formula  case  method  kinetic energy of the fragment of 1 Al and 1 Cl along the normal (at 15.17 fs) [eV]  kinetic energy of the fragment of 1 Al and 1 Cl along the normal (at 31.4 fs) [eV]  kinetic energy of the fragment of 1 Al and 1 Cl along the normal (at 49.19 fs) [eV]  kinetic energy of the fragment of 1 Al and 1 Cl along the normal (at 67.57 fs) [eV]  kinetic energy of the fragment of 1 Al and 1 Cl along the normal (at 93.01 fs) [eV]  kinetic energy of the fragment of 1 Al and 1 Cl along the normal (at 120.28 fs) [eV]
clean Al(100) surface after addition of 3.1 Cl/nm²  recoil ejection of AlCl from the surface, kick along the outward normal to the group fragment of 1 Al and 1 Cl as a whole with ligands that it shared with its neighbours, which has 6 Al-Al and 1 Cl-Al bonds to the surface and whose Al lies 3.98 Å below the highest atom, 1.27 nm² cell at 0 K, one trajectory after a recoil of 4.351 eV  r2SCAN molecular dynamics  3.85  2.98  2.22  1.65  1.14  0.76